clean monoclinic ZrO2(-111) surface, surface Zr atom (bonded to 6 O, and to Cl of the adsorbate; 0.8 Å below the adsorbate-free surface's top heavy atom; one of 3 alike) beside the adsorbed product of the step SiCl3* → SiCl2* + Cl* (earlier: Si2Cl6 dissociates at its bond to SiCl3; SiCl3 = trichlorosilyl), coverage = 0.75/nm2 | r2SCAN+rVV10 (remark: the product may have lower forms) | shortest Zr–O bond: 1.96 angstrom | longest Zr–O bond length: 2.36 angstrom | surface–adsorbate Zr–Cl bond length: 3.11 angstrom